Q: What does PBEsol give for Ba4 Ge1 S4 Se4 Si1 (Pm) ([010] axis strained by +1.5%, remaining dimensions unchanged)?
A: The static k value is 13.3.